The reaction Ga* + 3 HCl(g) + 2 PEt3(g) → Ga vacancy holding 3 H + GaCl3(PEt3)2(g) at a top Ga atom (originally bonded to 3 O) on bare β-Ga2O3(010) (1.37 nm² cell) was studied in ωB97M-V//r2SCAN+rVV10 (remark: not checked against measurements; the surface is metastable, as it has a lower form), where its net reaction energy per atom removed equals -6.18 eV.

Within r²SCAN, an O atom (neighbours Ga at 1.83 Å (which has 4 O), In at 2.03 Å (4 O), In at 2.14 Å (6 O); 4.2 Å from the defect) at an O vacancy holding one H (charge 0; as H on metal; the missing O was bonded to 1 In and 2 Zn; nearest metals Zn at 1.7 Å, Zn at 2.0 Å, In at 2.3 Å, Zn at 3.0 Å and Zn at 3.1 Å) in amorphous mixed oxide of indium, gallium and zinc in the atomic proportions 1:1:2 (remark: a learned potential made the glass; this form is never the stable one in HSE06) is found to have a s-channel spin population in the atom's projector augmented-wave sphere of 0.004 electrons and an on-site p spin magnetisation within the PAW radius of 0.059 electrons.

a near-interface O vacancy plus H at the 4H-SiC(0001)/Al<sub>2</sub>O<sub>3</sub> interface (0.8 Å into the a-Al<sub>2</sub>O<sub>3</sub> from interface 1, (0001) Si face of 4H-SiC in contact with Al<sub>2</sub>O<sub>3</sub>) was studied in HSE (remark: one site in one model; the passivant doesn't stay bonded at the defect; this method missed its lab check), where its E<sub>t</sub> − E<sub>v</sub> (+3/+1), 4H-SiC equals 0.30 eV.

a free-standing (100) film of 6 cation layers cut from β (C2/m) Ga2O3 (indexed on a 12.2 × 3.0 × 5.8 Å cell, 2×1 cell, bare, doped with 1 Al for Ga per 35 Å² cell, dopants in the outermost cation layer) was studied in r2SCAN+rVV10 (remark: not checked against measurements), where its average effective coordination number of Al equals 4.0, its average bond length around aluminum equals 1.794 Å, its average Bader charge on the aluminum atoms equals 2.48 e and its mean per-bond change in bond vector at large distances from the dopants equals 0.00 Å.

Within HISS + transition-state theory with a kT/h prefactor, a Si dangling bond (backed by two N and one O) near the interface of Si4O5N2 on Si(001) (4.1 Å into the amorphous Si4O5N2 from interface 1, total charge 0, reaction: Si-H + HCl → Si-Cl + H2) (remark: one path at one site in one model; not checked against measurements) is found to have a common logarithm of the forward rate coefficient in s⁻¹, with zero-point correction, at 125 °C of 3.6, a common logarithm of the forward rate coefficient in s⁻¹, with zero-point correction, at 400 °C of 7.6, a log10 of the reverse-reaction rate per second with zero-point vibrational energy correction, 125 °C of 3.7 and a log10 of the reverse-reaction rate per second with zero-point vibrational energy correction, 400 °C of 7.7.

Within LC-ωPBE-D3(BJ)/SMD//B3LYP-D4, the aqueous cleavage of the Si-N bond of Si(OSiH3)(NH2)2-NHSiH3 (a cluster model of silicon oxynitride) by HO2⁻ (keeping its O-O bond) (plus 3 explicit H2O, etchant conc. 1 M, proceeding associatively) (remark: this method missed its lab check) is found to have a Gibbs free energy of the reactant complex relative to the separated reactants at 25 °C of 13.0 kJ mol⁻¹, a G<sub>rel</sub> of the 1st TS (forming Si–O bond, 25 °C, zero at separated reactants) of 37.9 kJ mol⁻¹, a Gibbs free energy of the first intermediate (adduct) relative to the separated reactants at 25 °C of 10.3 kJ mol⁻¹, a Gibbs energy ΔG of the 2nd intermediate (addition complex) relative to the infinitely separated reactants at 25 °C of 44.4 kJ mol⁻¹, a free energy at 25 °C of the third activated complex (cleavage of the Si-N bond) with the separated reactants taken as zero of 50.8 kJ mol⁻¹ and a free energy of the product complex with respect to the isolated reactants at 25 °C of -1.6 kJ mol⁻¹.

O interstitial near the amorphous ZrO<sub>2</sub>/amorphous Al<sub>2</sub>O<sub>3</sub> interface (interface 1, depth 5.5 Å into a-Al<sub>2</sub>O<sub>3</sub>, CN(Al) = 2 and CN(O) = 1 for charge 0, CN(Al) = 4 for charge -2) was studied in HSE (remark: one site in one model; a metastable level; includes a wider rearrangement of the stack; this method missed its lab check; includes rebonding), where its vertical transition level relative to the a-ZrO<sub>2</sub> valence band maximum, q = -1 → -2 equals 3.96 eV, its Franck-Condon shift in the final state of the -1 → -2 charge transition equals 2.19 eV, its vertical transition level relative to the a-ZrO<sub>2</sub> valence band maximum, q = -2 → -1 equals 0.27 eV, its Franck-Condon shift in the final state of the -2 → -1 charge transition equals 1.51 eV and its mass-weighted structural difference between the equilibrium geometries in charge states -1 and -2 equals 7.0 amu^½ Å.

a single Co atom adsorbed on Mg(0001) was studied in transition-state theory on PBEsol with r2SCAN+rVV10's prefactor (remark: the same calculation in r2SCAN+rVV10 missed its lab check on barriers; the prefactor is assumed, and may be tenfold off), where its per-path rate constant for adatom exchange with a surface atom at 25 °C equals 1.9e+10 s⁻¹ and its per-path rate constant for adatom exchange with a surface atom at 100 °C equals 5e+10 s⁻¹.

The reaction O-H* + TiCl4 → O-TiCl3* + HCl (first ligand exchange) on amorphous Al<sub>2</sub>O<sub>3</sub> with 7.2 OH/nm² (1.11 nm² supercell) was studied in transition-state theory on r2SCAN+rVV10 (remark: this method missed its lab check on barriers; a lower path may exist; one patch of a glass that a learned potential made; other bonds change too), where its log10[k(100 °C)/s⁻¹], starting from the adsorbed state equals 5.6, its log10[k(200 °C)/s⁻¹], starting from the adsorbed state equals 7.2, its log10[k(300 °C)/s⁻¹], starting from the adsorbed state equals 8.3 and its log10[k(400 °C)/s⁻¹], starting from the adsorbed state equals 9.0.

A C atom (bonded to O and Mo, and to La of the surface) of intact adsorbed Mo(CO)6 on bare (0001)-oriented slab of hexagonal La<sub>2</sub>O<sub>3</sub> (surface coverage 0.83 nm⁻²) was studied in HSE06 ΔSCF on r2SCAN+rVV10 geometries (remark: its lab check passed, but had no case like this; a bond of the surface opens; a little less sure, as it converged slowly), where its E<sub>B</sub>(C 1s) (adsorbate-free surface E<sub>vac</sub> = 0, calibrated to one experimental line) equals 291.31 eV.

Within LDA + Kubo-Greenwood on PBEsol geometries, structurally amorphous Co<sub>35</sub>Ti<sub>65</sub> (quenched melt, moments initialised ferromagnetically, phonons neglected) (remark: the same calculation in PBEsol missed its lab check on glasses; a learned potential made the glass) is found to have a residual resistivity of one spin channel alone, spin parallel to the starting moments of 310 μΩ-cm and a ρ<sub>0</sub> of the antiparallel-spin channel alone, relative to the starting moments of 310 μΩ-cm.

The removal of one surface atom as SiCl4(g) on initially bare 4H-SiC(11-20) after adsorption of 7.5 Cl per nm² (1.07 nm² supercell) was studied in r2SCAN+rVV10 (remark: not checked against measurements; an upper bound), where its removal energy of the most easily removed site found, with surface species providing any ligands equals 4.35 eV.

An isolated 0.84 nm thick (100) slab of Pd1 Si1 (Pnma) ([001] transport at 300 K, 12 atomic layers, two Si-terminated surfaces with an as-cut outer Si–Pd interlayer distance of 0.97 Å) was studied in r²SCAN (remark: not checked against measurements), where its ballistic Landauer conductance per unit width at μ − E<sub>F</sub> = -0.2 eV equals 3.52 G₀/nm, its ballistic Landauer conductance per unit width at μ − E<sub>F</sub> = -0.1 eV equals 3.08 G₀/nm, its ballistic Landauer conductance per unit width at μ − E<sub>F</sub> = +0.1 eV equals 3.08 G₀/nm and its ballistic Landauer conductance per unit width at μ − E<sub>F</sub> = +0.2 eV equals 4.33 G₀/nm.

SiClOCH<sub>3</sub>* → CH<sub>3</sub>O* + SiCl* on the Si-terminated ZrSi<sub>2</sub>(021) surface (c < a < b) was studied in harmonic transition-state theory on r2SCAN+rVV10//rev-vdW-DF2 (remark: the same calculation in rev-vdW-DF2 missed its lab check on barriers; the barrier may be too low, as DFT didn't follow the whole path), where its log10(k<sub>f</sub>/s⁻¹) at 200 °C equals 3.8, its log10(k<sub>f</sub>/s⁻¹) at 300 °C equals 5.2, its log10(k<sub>f</sub>/s⁻¹) at 400 °C equals 6.2 and its log10(k<sub>rev</sub>/s⁻¹) at 300 °C, per site at unit coverages equals -1.0.

SiMe3(NHSiMe3) adsorbed on a free monolayer of WS2 (coverage 0.72 per nm², intact) was studied in r2SCAN+rVV10, where its surface deformation energy equals 0.00 eV, its deformation energy of the adsorbate equals 0.04 eV, its interaction energy between the distorted adsorbate and distorted surface equals -0.55 eV and its E<sub>ads</sub>,nl (nonlocal dispersion part of the adsorption energy) equals -0.47 eV.

Within optB86b-vdW on r2SCAN geometries, Hf substituting for Al in Al1 Ir1 (Pm-3m) (remark: not checked against measurements) is found to have a heat of solution of hafnium (references: bulk Hf and bulk Al) of 0.56 eV.

An In atom (bonded to 5 O; to 6 O without the defect; 2.66 Å from the defect) at an O vacancy with one H 2.1 Å away (charge -1; as H on metal; the missing O was bonded to 2 In and 2 Zn; the metals nearest to the vacant site are In at 1.4 Å, Zn at 2.2 Å, Zn at 2.6 Å, Zn at 2.7 Å and In at 2.7 Å) in amorphous mixed oxide of indium, gallium and zinc in the atomic proportions 5:1:6 was studied in HSE06 on r2SCAN geometries (remark: such values missed their lab check, which had only other elements; a learned potential made the glass; the structure isn't a minimum in HSE06; it may ionize in a larger cell; metals trap two of the electrons, and in HSE06 such forms are almost never as stable as charge +1; the sign means little, as η is near 1), where its ¹¹⁵In quadrupole coupling C_Q (eQV_zz/h) equals -221 MHz.

Within r2SCAN with a full core hole, an O atom (neighbours Ga at 1.81 Å (which has 4 O), Zn at 1.89 Å (4 O), Ga at 1.90 Å (3 O); 2.96 Å from the defect) at an O vacancy (charge 0; the missing O was bonded to 1 Ga and 2 Zn; nearest metals Ga at 1.5 Å, Zn at 1.8 Å, Zn at 2.1 Å, Ga at 2.8 Å and Ga at 3.3 Å) in amorphous Ga-Zn oxide (Ga:Zn = 1:1) (1 eV broadening, energy scale calibrated to ZnO's measured peak) (remark: not checked against measurements; a learned potential made the glass) is found to have an oxygen K-edge photoabsorption cross section at peak 1 of 3 of 1.12 Mb, an O K-edge XAS intensity at the top of peak 2 of 3 (as a cross section) of 0.62 Mb and a peak absorption cross section σ<sub>peak</sub> at the oxygen K edge (3rd peak out of 3) of 0.48 Mb.

Within HSE06 on r2SCAN geometries, a Ga atom (bonded to 5 O at 1.82 to 2.10 Å) in a-Ga-Zn-O (cation ratio Ga:Zn = 2:1) (quenched structure 3, no defects) (remark: such values missed their lab check; a learned potential made the glass; the sign means little, as η is near 1) is found to have a C_Q(⁷¹Ga) of 16.2 MHz.

Within HSE06//r2SCAN+rVV10, a reorganized form of the bare monoclinic ZrO<sub>2</sub> (001) facet after removal of 5.6 O/nm² and addition of 2 F in place of each (1.07 nm² supercell) is found to have a vacuum-level shift ΔE<sub>vac</sub> from the unmodified surface, with the slab-interior potential as reference of 0.84 eV.

Within HSE, In on a lattice site paired with the Ni interstitial in Si (overall spin moment 0 μB when the defect charge is +1, 1 μB when it is 0) is found to have a generalised configuration coordinate offset ΔQ between the +1 and 0 charge states of 1.35 amu^½ Å and a largest atomic displacement between the +1 and 0 charge states of 0.08 Å.

Within HSE06 on r2SCAN+rVV10 geometries, layered hexagonal phase of GaN with a lutetium cation fraction of 33.3%, constrained to stay flat (in-plane cell vectors of the wurtzite phase's (0001) plane scaled by -1% biaxial strain, one special quasi-random Ga<sub>32</sub>Lu<sub>16</sub>N<sub>48</sub> cell) (remark: not checked against measurements) is found to have an energy relative to the wurtzite film of 406.7 meV per formula unit.

Within GGA-PBEsol, Cl diffusion along the coincidence interface of Ir(111) with Ti-terminated TiN(111) (matched at 16:13 surface cells, rotated by 13.9°, TiN strained by 0.8% and 0.8%) (remark: the same calculation in r2SCAN missed its lab check; an idealized interface) is found to have an activation enthalpy of diffusion in the [-101] direction, including any defect formation enthalpy of 3.97 eV, an activation enthalpy of diffusion in the [1-21] direction, including any defect formation enthalpy of 3.97 eV, an activation energy in the easiest direction minus the bulk value of 0.50 eV and a difference between grain-boundary and bulk activation energies plus segregation energy (lowest-barrier direction) of -1.59 eV.

Within HSE, N_O near the SiO<sub>2</sub>/Al<sub>0.25</sub>Ga<sub>0.75</sub>N polar-face interfaces (2.2 Å into amorphous SiO<sub>2</sub> from interface 1 (metal-polar Al<sub>0.25</sub>Ga<sub>0.75</sub>N(0001)/SiO<sub>2</sub>), site bonded to 2 Si) (remark: one site in one model) is found to have a spin-only total magnetic moment of the supercell, charge state +2 of 1 μ_B, a N–O bond length, the shortest bond of the N atom, in charge state +2 of 1.299 Å, an intrinsic atomic orbital charge, N atom, q = +2 of -0.35 e and a largest Hirshfeld-projected spin on any one atom, an N atom, charge state +2 of 0.49 μ_B.

Within PBEsol on HSE06 geometries, Sr on Hf's site next to a vacancy of O in monoclinic HfO2 (P21/c) (charge -1, spin 1/2, on the O site with 3 Hf at a mean 2.08 Å, about C1 symmetry, nucleus: Hf with 7 O at 2.03 to 2.25 Å, 3.52 Å from the atom with the most spin) is found to have a ∫(ρ↑ − ρ↓) dV over the atom's Voronoi cell of 0.007 electrons.

the OH⁻-mediated aqueous cleavage of the Ge-Ge bond of Ge(OH)-Ge at a cage corner, in a ten-atom germanium cluster model capped with H mimicking a (111) face (direct mechanism with no adduct intermediate, 3 additional explicit waters, etchant concentration 1 mol/L) was studied in ωB97M-V/C-PCM//B3LYP-D4 (remark: this method missed its lab check; the vibrations don't confirm a saddle), where its Gibbs free energy of the first transition state (Ge-O bond formation and Ge-Ge bond cleavage) relative to the separated reactants at 25 °C equals 50.2 kJ mol⁻¹.

Within transition-state theory with Eckart tunneling on PBE0-D3(BJ)//ωB97X-D3(BJ), the homogeneous gas reaction in which GeH<sub>2</sub>(CH<sub>2</sub>CH<sub>3</sub>)<sub>2</sub> and Zn(C<sub>2</sub>H<sub>5</sub>)<sub>2</sub> swap ligands to yield GeH(CH<sub>2</sub>CH<sub>3</sub>)<sub>3</sub> and ZnH(C<sub>2</sub>H<sub>5</sub>) (remark: not checked against measurements) is found to have a decadic logarithm of the reaction rate constant in cm³ per molecule per second at 100 °C in the high-pressure limit of -33.5, a decadic logarithm of the reaction rate constant in cm³ per molecule per second at 200 °C in the high-pressure limit of -29.8, a decadic logarithm of the reaction rate constant in cm³ per molecule per second at 300 °C in the high-pressure limit of -27.4 and a decadic logarithm of the reaction rate constant in cm³ per molecule per second at 400 °C in the high-pressure limit of -25.7.

An O atom (bonded to 1 In and 2 Zn; 1.55 Å from the defect) at interstitial H (charge -1; as a hydroxyl; nearest metals Zn at 2.4 Å, Zn at 2.6 Å, Zn at 2.7 Å, Zn at 2.9 Å and Zn at 3.0 Å) in a-In-Zn-O (cation ratio In:Zn = 1:5) was studied in r²SCAN (remark: such values missed their lab check; a learned potential made the glass; it may ionize in a larger cell; metals trap two of the electrons, and in HSE06 such forms are almost never as stable as charge +1), where its ¹⁷O quadrupole coupling constant (C_Q) equals 2.95 MHz and its asymmetry parameter η of the electric field gradient tensor equals 0.66.

the reaction Ni(Me-amd)2* → Ni(CH3NC(CH3)NCH2)(Me-amd)* + H* on Ni/Si-terminated NiSi(111) precovered with 5.2 Cl per nm² (1.54 nm² cell, Me-amd: N,N'-dimethylacetamidinate) was studied in rev-vdW-DF2 (remark: the layer rearranges into a higher form than its reference, and a lower one may exist; the search may have missed a lower arrangement of the layer), where its stretched C-H bond length in the TS geometry (bond breaking) equals 1.64 Å, its magnitude of the imaginary vibrational wavenumber at the saddle point, slab kept rigid equals 767 cm⁻¹, its q<sub>ads</sub>(TS), net Bader charge equals -1.53 e and its ZPE difference between transition state and initial state equals -0.15 eV.

Within r2SCAN+rVV10, one H2O molecule in ZrSiO<sub>4</sub> in non-crystalline form (at one cell's bottleneck, in a ring of 4 Zr, 2 Si and 6 O atoms, centred 2.03 Å from the nearest atom of the undisturbed glass, closest contact H to O 1.63 Å) (remark: not checked against measurements; a learned potential made the glass; for the intact gas, which may also react with the glass; a lower path may be missing) is found to have an energy barrier for permeation from the gas phase to the highest saddle point on the most favourable path through the glass of 0.83 eV, a diffusion activation energy E<sub>D</sub> (maximum along the most favourable pathway through the glass, measured from the most stable site) of 2.23 eV and a zero-point energy correction to the permeation barrier of 0.13 eV.

Within GGA-PBEsol, the band of the C-H stretch of CH bonded to two C and Ru (4 modes per cell) at the reacting site before the step O-Ru(EtCp)* + N2H4 → O-Ru(NHNH2)* + EtCpH (earlier: Ru(EtCp)(dmpd) binds at O-H and loses dmpd as Hdmpd; dmpd = 2,4-dimethylpentadienyl) on α-cristobalite SiO2(101) with 4.9 single silanols per nm² (1.6 nm² cell) (remark: not checked against measurements; another conformer than in r2SCAN+rVV10; rough, from few k-points) is found to have an in-plane IR intensity per cell (x + y) of 4.9 km/mol.

The band of the antisymmetric C-H stretch of CH3 bonded to Si (6 modes per cell) at the reacting site after the step S-H* + SiMe3(NMe2) → S-SiMe3* + HNMe2 on zinc-blende ZnS(110), with one H2S for each top Zn, a third of them split into SH and H (1.2 nm² cell) was studied in r2SCAN+rVV10 (remark: the product may have lower forms), where its minimum harmonic wavenumber among the band's modes equals 3094 cm⁻¹ and its upper end of the band's harmonic frequency range equals 3114 cm⁻¹.